Within PBEsol, SrZrP2O8 in P-3m1 is found to have a c13 of 31.42 GPa, a c33 of 94.05 GPa, a c44 of 48.12 GPa, a Hill-averaged Poisson ratio of 0.259, a longitudinal sound velocity v_l (polycrystalline) of 6.026 km/s and a transverse wave speed c_T in a polycrystalline solid of 3.439 km/s. Sc2InAl2N5 in R-3m (-3.6% biaxial strain in the (0001) plane) was studied in PET-MAD-S 1.6 (machine-learned potential), where its cell volume per atom equals 10 A^3/atom. Within PBEsol, Ga3BN2P2 in P-4m2, no. 115 (remark: doubtful: the gap is so narrow that the bands may be inverted) is found to have a directionally averaged hole effective mass (harmonic mean) of 0.213 m_0. Within PBEsol, Ti2IrGe5 in C222 is found to have a cell volume per atom of 15 A^3/atom. Within WC, Sc2N in I41/amd is found to have a N(E) within ~0.2 eV of E_F of 1.026 states/eV per atom. Fe2O5 in C2/m (on the lattice of Ru2O5) was studied in HSE03, where its computed electronic band gap equals 0.0 eV. Within r²SCAN, CaLaPTe in R3m (on the lattice of CaLaAsTe) is found to have a computed electronic band gap of 1.3 eV. the scandium indium aluminum nitride ScInAlN3 in P3m1, no. 156 was studied in PBEsol, where its directionally averaged hole effective mass (harmonic mean) equals 0.684 m_0, its shear modulus (VRH average) equals 127.2 GPa, its aggregate Young's modulus Y (VRH) equals 318.4 GPa, its c11 equals 405.1 GPa and its c12 equals 134.3 GPa. Within PBEsol, the strontium copper aluminum silicide SrCuAlSi2 in I-4m2, no. 119 (remark: doubtful) is found to have a ħω_p (directional average) of 3.537 eV, an in-plane Drude plasma frequency of 3.783 eV, an intraband plasma energy for polarisation parallel to the c axis of 2.985 eV, a direction-averaged resistivity scaling figure of merit (ρ_0λ) of 26.49 10⁻¹⁶ Ω m², an in-plane ρλ product of 24.38 10⁻¹⁶ Ω m² and a ρ_0 × λ (∥ c) of 32.06 10⁻¹⁶ Ω m². HfGeS in P4/nmm, no. 129 was studied in PBEsol (remark: without LO-TO splitting), where its ω_max(Γ) equals 306 1/cm. the Ta-Cu-Ga compound TaCuGa2 in P4/mmm, no. 123 was studied in r²SCAN, where its bulk modulus K equals 160 GPa. B4As3P in Cm, no. 8 was studied in PBEsol, where its maximum phonon frequency at Γ (simulation cell) equals 737.5 1/cm and its mixing energy relative to BAs and BP in the P63mc structure equals 11.90 meV/atom. the manganese cobalt fluoride MnCoF6 in R-3, no. 148 was studied in revPBE0 (remark: not the ground state), where its magnetic moment equals 0.8 μ_B/atom. the Mg-Sc-Cu compound MgScCu2 in Fm-3m, no. 225 was studied in PBEsol, where its bulk modulus K equals 89 GPa. Sn2GeSiO8 in C2/m, no. 12 was studied in r²SCAN, where its formation energy equals -2.0 eV per atom. the potassium aluminum oxide KAlO2 in P6_3/mmc, no. 194 was studied in r2SCAN+D3(BJ)-ATM, where its lowest Γ-point phonon frequency excluding acoustic modes (imaginary reported as negative) equals 97.84 1/cm, its average high-frequency dielectric constant equals 3.051, its directionally averaged long-wavelength refractive index equals 1.747 and its birefringence n_∥ − n_⊥ relative to the optic axis equals 0.019. Experiment gives KAlO2 (cubic, Fd-3m) a refractive index of 1.603 (single crystal, at 589 nm).